Crystal	Space group	System	Method	Remark	Result
zinc-blende GaP	-	Sc substitutional on Ga, most favourable atomic arrangement for each defect charge	DD-r²SCAN	not checked against measurements	Ω_rel at q = 0 11.8 Å³; formation energy sensitivity to equibiaxial tensile strain in the (001) plane for the defect with charge 0, ∂E_form/∂ε -77 meV/%; strain derivative of the defect formation energy under uniaxial tension along [110], charge state 0 -38 meV/%
ZB InP	-	Hf in an interstitial position, minimum-energy geometry along the jump path	PBEsol	the same calculation in r2SCAN missed its lab check	V_rel (q = +4, EF = VBM) 36.8 Å³; relaxation volume in charge state +4 with the Fermi level at the conduction band minimum 88.2 Å³
zinc-blende BN	-	Cr in an interstitial position, minimum-energy geometry along the jump path	PBEsol	not checked against measurements	Ω_rel at q = 0 16.7 Å³
wurtzite AlN	-	defect pair of a B substitutional on Al and a Hf substitutional on Al, most favourable atomic arrangement for each defect charge	DD-r²SCAN	not checked against measurements	V_rel (q = +1, EF = VBM) -2.3 Å³; relaxation volume in charge state +1 with the Fermi level at the conduction band minimum 4.7 Å³; formation energy shift per percent of tensile biaxial (001) strain, q = +1, at EF = EV 91 meV/%; minimum ∂E_form/∂ε over orientations, uniaxial tension along [100] with lateral relaxation, charge state +1, Fermi level at Ev 20 meV/%; max. dE_f/dε over orientations (uniaxial stress ∥ [100], tensile ε > 0, q = +1, EF = E_VBM) 40 meV/%
Mg1 O1	Fm-3m	defect pair of a Sc substitutional on Mg and a Sc substitutional on Mg, most favourable atomic arrangement for each defect charge	HSE06	not checked against measurements	Ω_rel at q = 0 10.8 Å³
HfZrO4	Pc	Al on Hf's site next to W on Hf's site, an ordered alloy, in its lowest form at each charge	HSE06	not checked against measurements	V_rel (q = +1, EF = VBM) -7.4 Å³; relaxation volume in charge state +1 with the Fermi level at the conduction band minimum -5.7 Å³; formation energy shift per percent of tensile biaxial (001) strain, q = +1, at EF = EV 94 meV/%; ∂E_form/∂ε for [100] uniaxial loading with free lateral relaxation, tensile strain positive, charge +1, Fermi energy at the VBM -49 meV/%
alpha-quartz SiO2	P3221	defect pair of an Al substitutional on Si and F in an interstitial position, most favourable atomic arrangement for each defect charge	DD-r²SCAN	the pair may not be bound; not checked against measurements	V_rel (q = -2, EF = VBM) 38.5 Å³; relaxation volume in charge state -2 with the Fermi level at the conduction band minimum -2.8 Å³; formation energy shift per percent of tensile biaxial (001) strain, q = -2, at EF = EV -161 meV/%; minimum ∂E_form/∂ε over orientations, uniaxial tension along [100] with lateral relaxation, charge state -2, Fermi level at Ev -102 meV/%; max. dE_f/dε over orientations (uniaxial stress ∥ [100], tensile ε > 0, q = -2, EF = E_VBM) -42 meV/%
wurtzite ZnO	P63mc	defect pair of a Na substitutional on Zn and Li in an interstitial position, most favourable atomic arrangement for each defect charge	r2SCAN	not checked against measurements	Ω_rel at q = 0 8.9 Å³; formation energy sensitivity to equibiaxial tensile strain in the (001) plane for the defect with charge 0, ∂E_form/∂ε -80 meV/%; strain derivative of the defect formation energy under uniaxial tension along [100], charge state 0 -21 meV/%